formula, system, theory, remark, result
a-InGaZnO4 (cooling rate 270 K/ps), "O atom (neighbours Zn at 1.96 Å (which has 4 O), In at 2.03 Å (5 O), In at 2.13 Å (6 O)), pristine, quenched model 6, 1 eV broadening, energies calibrated against the measured ZnO peak", LAK with a full core hole on r2SCAN geometries, such values missed their lab check; a learned potential made the glass, O K-edge onset energy (σ = 0.25 Mb) 530.88 eV; centre of gravity of the oxygen K-edge X-ray absorption spectrum over 528–548 eV 537.98 eV; O K-edge XAS peak position (1st of 3 peaks) 532.8 eV; photon energy of O K-edge absorption peak 2 of 3 535.7 eV; O K-edge absorption peak energy (3rd of 3 peaks) 537.9 eV
amorphous In-Zn oxide (In:Zn = 5:1), "O atom (neighbours In at 2.07 Å (which has 5 O), In at 2.10 Å (6 O), In at 2.17 Å (6 O), In at 2.38 Å (6 O)), defect-free, quenched sample 4, 1 eV broadening, energy scale calibrated to ZnO's measured peak", LAK with a full core hole on r2SCAN geometries, such values missed their lab check; a learned potential made the glass, O K-edge onset energy (σ = 0.25 Mb) 531.58 eV; centre of gravity of the oxygen K-edge X-ray absorption spectrum over 528–548 eV 538.48 eV; O K-edge XAS peak position (1st of 3 peaks) 533.2 eV; photon energy of O K-edge absorption peak 2 of 3 535.7 eV; O K-edge absorption peak energy (3rd of 3 peaks) 539.5 eV
amorphous 1:1:2 indium-gallium-zinc oxide, hydroxyl's O at interstitial H (charge +1), LAK with a full core hole on r2SCAN geometries, such values missed their lab check; a learned potential made the glass; some sites include a lasting rearrangement of the glass, "⟨E_onset⟩ of the O K edge (mean of 34 sites, σ_abs = 0.25 Mb, broadening 1 eV, aligned to exp. ZnO peak) 533.45 eV; minimum O K-edge absorption onset over 34 sites (cross-section threshold 0.25 Mb, 1 eV broadening, calibrated to the measured ZnO peak) 532.64 eV; maximum O K-edge absorption onset over 34 sites (cross-section threshold 0.25 Mb, 1 eV broadening, calibrated to the measured ZnO peak) 534.36 eV; variability (1 SD) of the O K-edge absorption threshold across 34 sites 0.46 eV; O K-edge absorption onset averaged over the 4 sites bonded to 1 Ga and 1 Zn (0.25 Mb threshold, 1 eV broadening, calibrated to the measured ZnO peak) 533.79 eV; O K-edge absorption onset averaged over the 7 sites bonded to 2 In and 1 Zn (0.25 Mb threshold, 1 eV broadening, calibrated to the measured ZnO peak) 533.22 eV"
amorphous ternary oxide containing indium and gallium in a mole ratio of 1 to 5, "O atom (neighbours Ga at 1.81 Å (which has 4 O), Ga at 1.85 Å (4 O), Ga at 1.97 Å (5 O)), pristine, quenched model 1, 1 eV broadening, energies calibrated against the measured ZnO peak", r2SCAN with a full core hole, such values missed their lab check; a learned potential made the glass, O K-edge onset energy (σ = 0.25 Mb) 533.03 eV; centre of gravity of the oxygen K-edge X-ray absorption spectrum over 528–548 eV 538.79 eV; O K-edge XAS peak position (1st of 2 peaks) 535.0 eV; photon energy of O K-edge absorption peak 2 of 2 545.1 eV
amorphous In-Ga-Zn oxide (In:Ga:Zn = 10:1:1), "O atom (neighbours In at 2.05 Å (which has 5 O), In at 2.10 Å (5 O), In at 2.11 Å (6 O)), defect-free, quenched sample 5, 1 eV broadening, energy scale calibrated to ZnO's measured peak", r2SCAN with half a core hole, such values missed their lab check; a learned potential made the glass, O K-edge onset energy (σ = 0.25 Mb) 531.16 eV; centre of gravity of the oxygen K-edge X-ray absorption spectrum over 528–548 eV 538.16 eV; O K-edge XAS peak position (1st of 3 peaks) 535.0 eV; photon energy of O K-edge absorption peak 2 of 3 537.5 eV; O K-edge absorption peak energy (3rd of 3 peaks) 540.2 eV
amorphous In-Ga-Zn oxide (In:Ga:Zn = 2:3:1), "O atom (neighbours Ga at 1.84 Å (which has 4 O), Ga at 1.91 Å (5 O), In at 2.22 Å (5 O); 2.49 Å from the defect) at an O vacancy (charge 0; the missing O was bonded to 1 In and 2 Ga; nearest metals Ga at 1.5 Å, In at 1.9 Å, Ga at 2.4 Å, Ga at 3.3 Å and Ga at 3.7 Å), 1 eV broadening, energy scale calibrated to ZnO's measured peak", r2SCAN with half a core hole, such values missed their lab check; a learned potential made the glass, O K-edge onset energy (σ = 0.25 Mb) 532.05 eV; centre of gravity of the oxygen K-edge X-ray absorption spectrum over 528–548 eV 538.79 eV; O K-edge XAS peak position (1st of 2 peaks) 534.3 eV; photon energy of O K-edge absorption peak 2 of 2 539.1 eV
amorphous ternary oxide containing gallium and zinc in a mole ratio of 1 to 5, "O atom (neighbours Zn at 1.95 Å (which has 4 O), Zn at 1.96 Å (4 O), Zn at 2.01 Å (4 O), Zn at 2.07 Å (4 O)), pristine, quenched model 6, 1 eV broadening, energies calibrated against the measured ZnO peak", r2SCAN with half a core hole, such values missed their lab check; a learned potential made the glass, O K-edge onset energy (σ = 0.25 Mb) 531.82 eV; centre of gravity of the oxygen K-edge X-ray absorption spectrum over 528–548 eV 538.84 eV; O K-edge XAS peak position (1st of 2 peaks) 534.1 eV; photon energy of O K-edge absorption peak 2 of 2 537.7 eV
amorphous ternary oxide containing indium and gallium in a mole ratio of 3 to 1, "O atom (neighbours In at 2.10 Å (which has 5 O), In at 2.14 Å (5 O), In at 2.18 Å (5 O); 2.86 Å from the defect) at an O vacancy (charge +2; the missing O was bonded to 4 In; nearest metals In at 2.2 Å, In at 2.4 Å, In at 2.7 Å, In at 2.7 Å and In at 3.3 Å), 1 eV smearing, energy calibration from the experimental ZnO peak position", r2SCAN with a full core hole, such values missed their lab check; a learned potential made the glass; includes a lasting rearrangement of the glass, O K-edge onset energy (σ = 0.25 Mb) 530.76 eV; centre of gravity of the oxygen K-edge X-ray absorption spectrum over 528–548 eV 537.95 eV; O K-edge XAS peak position (1st of 3 peaks) 532.2 eV; photon energy of O K-edge absorption peak 2 of 3 537.4 eV; O K-edge absorption peak energy (3rd of 3 peaks) 539.6 eV
amorphous 4:1:1 indium-gallium-zinc oxide, "O atom (neighbours Ga at 1.81 Å (which has 4 O), Zn at 1.96 Å (4 O), In at 2.11 Å (6 O)), sample from quench run 7, no defects, structurally rearranged to lower energy, line broadening of 1 eV, absolute energy scale set by the measured peak of ZnO", r2SCAN with half a core hole, such values missed their lab check; a learned potential made the glass, O K-edge onset energy (σ = 0.25 Mb) 532.12 eV; centre of gravity of the oxygen K-edge X-ray absorption spectrum over 528–548 eV 538.64 eV; E_peak of the O K-edge absorption (single peak) 537.7 eV
amorphous ternary oxide containing indium and zinc in a mole ratio of 1 to 5, "O atom (neighbours Zn at 2.00 Å (which has 5 O), Zn at 2.02 Å (5 O), Zn at 2.06 Å (4 O), Zn at 2.17 Å (5 O), In at 2.17 Å (6 O)), pristine, quenched model 3, 1 eV broadening, energies calibrated against the measured ZnO peak", r2SCAN with half a core hole, such values missed their lab check; a learned potential made the glass, O K-edge onset energy (σ = 0.25 Mb) 531.85 eV; centre of gravity of the oxygen K-edge X-ray absorption spectrum over 528–548 eV 539.18 eV; O K-edge XAS peak position (1st of 2 peaks) 533.8 eV; photon energy of O K-edge absorption peak 2 of 2 539.5 eV
amorphous ternary oxide containing gallium and zinc in a mole ratio of 1 to 1, "O atom (of a hydroxyl; neighbours Ga at 1.85 Å (which has 4 O), Zn at 1.97 Å (4 O); H at 0.971 Å; 0.97 Å from the defect) at interstitial H (charge +1; as a hydroxyl; nearest metals Ga at 2.4 Å, Zn at 2.6 Å, Ga at 2.7 Å, Zn at 2.9 Å and Ga at 3.1 Å), 1 eV smearing, energy calibration from the experimental ZnO peak position", LAK with a full core hole on r2SCAN geometries, such values missed their lab check; a learned potential made the glass, O K-edge onset energy (σ = 0.25 Mb) 534.11 eV; centre of gravity of the oxygen K-edge X-ray absorption spectrum over 528–548 eV 539.38 eV; E_peak of the O K-edge absorption (single peak) 537.0 eV
amorphous ternary oxide containing indium and gallium in a mole ratio of 1 to 2, "O atom (neighbours Ga at 1.90 Å (which has 4 O), In at 2.08 Å (7 O), In at 2.25 Å (6 O), In at 2.28 Å (6 O)), pristine, quenched model 7, 1 eV broadening, energies calibrated against the measured ZnO peak", LAK with a full core hole on r2SCAN geometries, such values missed their lab check; a learned potential made the glass, O K-edge onset energy (σ = 0.25 Mb) 532.63 eV; centre of gravity of the oxygen K-edge X-ray absorption spectrum over 528–548 eV 538.27 eV; O K-edge XAS peak position (1st of 2 peaks) 534.2 eV; photon energy of O K-edge absorption peak 2 of 2 537.2 eV
amorphous 1:4:1 indium-gallium-zinc oxide, "O atom (neighbours Ga at 1.80 Å (which has 4 O), Zn at 1.94 Å (4 O), In at 2.09 Å (5 O)), pristine, quenched model 5, 1 eV broadening, energies calibrated against the measured ZnO peak", r2SCAN with a full core hole, such values missed their lab check; a learned potential made the glass, O K-edge onset energy (σ = 0.25 Mb) 532.18 eV; centre of gravity of the oxygen K-edge X-ray absorption spectrum over 528–548 eV 538.62 eV; O K-edge XAS peak position (1st of 3 peaks) 534.4 eV; photon energy of O K-edge absorption peak 2 of 3 538.1 eV; O K-edge absorption peak energy (3rd of 3 peaks) 540.8 eV
amorphous ternary oxide containing indium and gallium in a mole ratio of 2 to 1, "O atom (neighbours In at 2.07 Å (which has 6 O), In at 2.09 Å (6 O), In at 2.13 Å (6 O)), pristine, quenched model 7, 1 eV broadening, energies calibrated against the measured ZnO peak", r2SCAN with a full core hole, such values missed their lab check; a learned potential made the glass, O K-edge onset energy (σ = 0.25 Mb) 531.53 eV; centre of gravity of the oxygen K-edge X-ray absorption spectrum over 528–548 eV 538.57 eV; O K-edge XAS peak position (1st of 2 peaks) 533.3 eV; photon energy of O K-edge absorption peak 2 of 2 545.9 eV
amorphous 1:3:6 indium-gallium-zinc oxide, O atom (of those within 4 Å) whose 1s level changes most at an O vacancy (charge +2), r2SCAN with half a core hole, such values missed their lab check; a learned potential made the glass; some sites aren't minima in HSE06; most sites include a lasting rearrangement of the glass, "O K-edge absorption onset averaged over the 3 sites bonded to 1 Ga and 2 Zn (0.25 Mb threshold, 1 eV broadening, calibrated to the measured ZnO peak) 531.89 eV; O K-edge absorption onset averaged over the 6 sites bonded to 1 Ga and 3 Zn (0.25 Mb threshold, 1 eV broadening, calibrated to the measured ZnO peak) 532.25 eV; 4-site average of the K-shell photoabsorption threshold Eth of O in a coordination environment of 1 In, 1 Ga and 1 Zn (0.25 Mb crossing, 1 eV smearing, calibrated to the experimental ZnO peak position) 531.58 eV; 7-site average of the K-shell photoabsorption threshold Eth of O in a coordination environment of 1 In, 1 Ga and 2 Zn (0.25 Mb crossing, 1 eV smearing, calibrated to the experimental ZnO peak position) 532.19 eV; O K-edge absorption onset averaged over the 3 sites bonded to 1 In and 3 Zn (0.25 Mb threshold, 1 eV broadening, calibrated to the measured ZnO peak) 531.55 eV; O K-edge onset for O bonded to 4 Zn (σ = 0.25 Mb, 1 eV broadening, calibrated to expt. ZnO peak, avg. of 3 sites) 531.95 eV"
amorphous Ga-Zn oxide (Ga:Zn = 5:1), "O atom (neighbours Ga at 1.83 Å (which has 4 O), Ga at 1.84 Å (4 O)), defect-free, quenched sample 3, 1 eV broadening, energy scale calibrated to ZnO's measured peak", LAK with a full core hole on r2SCAN geometries, such values missed their lab check; a learned potential made the glass, O K-edge onset energy (σ = 0.25 Mb) 532.33 eV; centre of gravity of the oxygen K-edge X-ray absorption spectrum over 528–548 eV 538.06 eV; O K-edge XAS peak position (1st of 3 peaks) 534.2 eV; photon energy of O K-edge absorption peak 2 of 3 537.6 eV; O K-edge absorption peak energy (3rd of 3 peaks) 542.3 eV